Calculated properties

According to PBE0-D3(BJ)//ωB97X-D3(BJ), the gas-phase dissociation SiCl(OMe)3 → Si(OMe)3 + Cl (remark: not checked against measurements) has a bond dissociation energy at 0 K of 5.05 eV.